Simulation summary

Within r²SCANh, Pb4Sn2VSbO13 (space group P21) is found to have a net magnetic moment of 0.00 μB per atom.
Within HSE06, Rb2CdZn2Se4 (space group Ibam, no. 72) is found to have a calculated least direct gap of 2.77 eV.
Within HSE06, CuSi2O5 (space group Pnma, no. 62) is found to have an energy above competing phases of 8 meV/atom.
Within r2SCAN, Na4Ga3Ti3O12I (space group P-43n, no. 218) is found to have an energy above competing phases of 30 meV/atom.